reaction Ru(dmbd)(CO)3* → Ru(CH3C(CH)C(CH2)CH3)(CO)3* + H* on Ru(0001) precovered with 10.1 H per nm², 1.59 nm² cell, dmbd: 2,3-dimethylbutadiene
functional: optB88-vdW//rev-vdW-DF2
remark: the same calculation in rev-vdW-DF2 missed its lab check on clean surfaces' barriers; the search may have missed a lower arrangement of the layer; it binds differently on the clean surface
ΔETS relative to the clean surface (gas-phase reference for both): 0.93 eV

reaction Mo((CH3)3CN)2(N(CH3)2)2* → Mo((CH3)3CN)(N(CH3)2)2* + (CH3)3CN* on Mo(110) precovered with 9.1 O per nm², periodic surface cell of 1.75 square nanometres
functional: optB88-vdW//rev-vdW-DF2
remark: the same calculation in rev-vdW-DF2 missed its lab check on clean surfaces' barriers; the clean surface's cell may differ in width
ΔETS relative to the clean surface (gas-phase reference for both): 1.57 eV